DFT results

Calculations on Be2SnGeP2As2 (C2) with DFT-HSE06 yield a ΔEf of -0.27 eV per atom.
With vdW-DF-C09, we obtain for FeIr3 (P4/mmm) (+0.75% biaxial strain parallel to (001)) a net magnetization of 0.00 μB per atom.